First-principles data

[DD-PBE0] ZrGeO4 [#65], biaxially strained by +1.5% in the (001) plane: calculated lowest direct bandgap = 3.492 eV